Computed values

AgSCN [C2/m] / HSE06 / theoretical least direct gap 3.80 eV
Nb<sub>2</sub>BiLaO<sub>8</sub> [C2] / HSE06 / theoretical least direct gap 4.77 eV